DFT results

Crystal	Space group	Case	Theory	Remark	Result
monoclinic ZrO2	P21/c	Si on Zr's site next to interstitial H, charge +1, atom: Si with 4 O at 1.62 to 1.69 Å, part of the defect	r2SCAN	-	QTAIM atomic charge of Si in the ground state 3.15 e
hexagonal La2O3	P-3m1	Mn on La's site, net spin 2 μB at charge +4 and 1 μB at charge +3	r2SCAN	the spin is unsure; may be a broken-symmetry spin state; one charge would lose its carrier to a band; such energies were too low in their lab check	vertical emission energy for radiative capture of an electron by the defect in charge state +4 3.83 eV
reaction SiCH3* + H* → CH4* + Si* on Si-terminated ZrSi2(021) (axes c < a < b)	-	-	r²SCAN+rVV10//rev-vdW-DF2	not checked against measurements	reaction energy at infinite separation of the adsorbed species 0.73 eV
gaseous IrF2(OH)	-	name: difluoro(hydroxo)iridium	ωB97M-V//ωB97X-D3(BJ)	-	Ir 5d character of the orbital vacated on vertical ionization 73 %; Ir 6s character of the orbital vacated on vertical ionization 18 %; O 2p character of the orbital vacated on vertical ionization 5 %; root-mean-square radius of the orbital emptied on vertical ionisation 1.2 angstrom